monoclinic AlB2N3 (No. 8), pressurized to 10 GPa by RS-DDH → calculated band gap E_g 4.28 eV
In3GaAlAs5 (R3m) by PBE0+SOC → calculated band gap E_g 1.10 eV
monoclinic CaZrSb2 (No. 8) by HSE06 → calculated band gap E_g 0.00 eV
rhombohedral Ta2GaSi (No. 160) by TM → calculated band gap E_g 0.00 eV
rhombohedral ScAlSb2S6 (No. 160) by DD-r²SCANH → calculated band gap E_g 1.66 eV
rhombohedral Al2AuZn3 (No. 166), at the lattice parameters of Mg2AuZn3 by HSE06 → calculated band gap E_g 0.00 eV
trigonal In3P2As (No. 156) by HSE12 → calculated band gap E_g 1.28 eV
orthorhombic Hf3N2O3 (No. 63) by RS-DDH+SOC → calculated band gap E_g 4.93 eV
trigonal BaZnO2 (barium zincate) (No. 152) by r²SCAN+SOC → calculated band gap E_g 2.84 eV
tetragonal YNiHgGe2 (No. 119), +2.25% equibiaxial strain in (001) by HISS → calculated band gap E_g 0.00 eV
triclinic Zn5CdS2Se4 (No. 1) by PBEsol → calculated band gap E_g 1.28 eV
KYTe2 (R3m) by B1WC → calculated band gap E_g 2.19 eV
Hf2SnPtS8 (C2/m) by WC → calculated band gap E_g 0.57 eV
rhombohedral Al5N3As2 (No. 160), at the lattice parameters of Ga5N3As2 by mTASK → calculated band gap E_g 0.00 eV
monoclinic CdSn2I6 (No. 12) by r²SCAN+rVV10 → calculated band gap E_g 1.79 eV
hexagonal CuAlS2 (copper aluminum disulfide) (No. 194) by evGW@r²SCAN → calculated band gap E_g 2.61 eV; vs experiment: CuAlS2 (chalcopyrite, I-42d): band gap = 3.6 eV